First-principles data

tetragonal Sc₂Sb [P4/nmm, no. 129] by r2SCAN, for the best-conducting or the mean polarisation (remark: above a zero of ε1 at 1.02 eV that is too damped to count) → lowest plasmon resonance energy (max-conductivity or avg. polarization) 15.27 eV
gamma′-V₂O₅ by DFT-HSE06 → calculated VBM–CBM gap 3.0 eV; vs experiment: V2O5 (Pmmn): band gap 2.35 eV
tetragonal CsAu₃ [I4₁22, no. 98] by DFT-r2SCAN → energy relative to competing phases 126 meV atom⁻¹, DOS at EF 0.22 per eV per atom
orthorhombic HgZn₂S₃ [Cmc2₁, no. 36] by an optimally tuned hybrid (PBE-based, with a spin-orbit correction) → calculated difference between the minimum direct gap and the fundamental gap with the optimally tuned hybrid functional 0.00 eV
rhombohedral Na₃YI₆ [R3, no. 146] by DFT-HSE06 → calculated VBM–CBM gap 4.3 eV
orthorhombic perovskite TmRhO₃, temperature: 300 by Boltzmann equation in r2SCAN → r2SCAN direction-averaged lattice thermal conductivity κL at 300 K 2.33 W m⁻¹ K⁻¹, lattice contribution to the thermal conductivity along the least conducting axis at 300 K, calculated by solving the BTE with the r²SCAN functional 1.80 W m⁻¹ K⁻¹, ratio of largest to smallest principal lattice thermal conductivity at 300 K from the phonon Boltzmann equation at the r²SCAN level 1.45, mean phonon Γ/ω (r2SCAN, 300 K) 6.2 %, wave-like tunneling fraction of the lattice thermal conductivity at 300 K from the Boltzmann transport equation with r2SCAN 22 %
monoclinic AgTmGe₂Se₄ [Cm, no. 8] by DFT-HSE06 (remark: 4f levels left out) → calculated VBM–CBM gap 1.0 eV
tetragonal YTh₂ [I4/mmm, no. 139] by DFT-PBEsol → ω_log 9.1 meV, clean-limit London penetration depth 57 nm, ξ_clean 207 nm, superconducting gap anisotropy on the Fermi surface 29 %, λ⟨ω²⟩ 67 meV²
orthorhombic CaTaO₂N [Cmc2₁, no. 36] by DFT-r2SCAN → average volume per atom 12 A^3/atom
cubic LiAg₃ [Pm3̄m, no. 221] by DFT-r2SCAN → crystallographic density Dx 8.30 g/cm³, energy relative to competing phases 6 meV atom⁻¹, atomisation energy per atom 2.66 eV atom⁻¹, DOS at EF 0.28 per eV per atom
trigonal LiAlP₂Se₆ [P312, no. 149] by DFT-HSE06 → calculated min. direct gap 2.64 eV
tetragonal CsPt₄Ge₄ [I4/m, no. 87] by DFT-r2SCAN → integrated solar absorptance A_sol of an optically flat surface 54 %, plasmonic quality factor −ε1/ε2 at 633 nm 0.00, reflectance at 633 nm 48 %, light transmittance τv of a layer of thickness 10 nm under daylight illumination 23 %
monoclinic Nd₈Ti₈O₁₉Se₉ [C2/m, no. 12] by DFT-r2SCAN → formation energy -3.0 eV atom⁻¹
rhombohedral KGeBr₃ [R3c, no. 161] by DD-r2SCANH with spin-orbit coupling → excess of the smallest direct bandgap over the fundamental bandgap at the DD-r2SCANH level 0.00 eV
tetragonal Ca₂Ge₂Bi [P4/mbm, no. 127] by DFT-r2SCAN → net spin moment 0.0 μB per atom
orthorhombic TlNbOF₄ [Pmna, no. 53] by r2SCAN+rVV10 → net spin moment 0.0 μB per atom
monoclinic KBiP₂S₆ [P2₁, no. 4] by at 0 K, r2SCAN+rVV10 → maximum clamped Pockels coefficient r^S 27.47 pm/V, clamped Pockels figure of merit n³r maximised over direction 448.4 pm/V, maximum clamped EO figure of merit n³r/εr (εr in the field direction) 17.35 pm/V
tetragonal BaMgNi₄P₄ [P4/mmm, no. 123] by DFT-r2SCAN → net spin moment 0.0 μB per atom
rhombohedral Sr₃Sb₂O₃Te₃ [R3m, no. 160] by r2SCAN+rVV10 → net spin moment 0.0 μB per atom
wurtzite MgSe [P6₃mc, no. 186] by DFT-r2SCAN → hydrostatic charge constant (dh) 0.7 pC/N, minimum principal strain per unit electric field along the polar axis -4.7 pC/N, largest shear piezoelectric strain constant 13.4 pC/N, maximum thickness-shear mode (TSM) coupling k² 5.7 %
orthorhombic YAlC [Cmcm, no. 63] by DFT-r2SCAN → signed spin polarisation of the current (majority +, minority −) 0.0 %, ħω_p (minimum over directions) 2.22 eV, maximum directional plasma frequency ωp,max 3.35 eV, ρ × λ 42.8 10⁻¹⁶ Ω m², resistivity × electron MFP, best axis 30.0 10⁻¹⁶ Ω m², ρ × λ (worst-case axis) 58.4 10⁻¹⁶ Ω m²
rhombohedral Y₂O₃ [R3̄c, no. 167], temperature: 300 by Boltzmann equation in r2SCAN → r2SCAN direction-averaged lattice thermal conductivity κL at 300 K 13.3 W m⁻¹ K⁻¹; vs experiment: Y2O3 (Ia-3): thermal conductivity 13.5 W/(m K) (approximate value)
CsSrIrH6 [F-43m] by DFT-r2SCAN → net spin moment 0.0 μB per atom
trigonal Li₂NiAt₆ [P3̄1m, no. 162] by r2SCAN with spin-orbit coupling → E_inv (r2SCAN, negative for inverted bands) -0.34 eV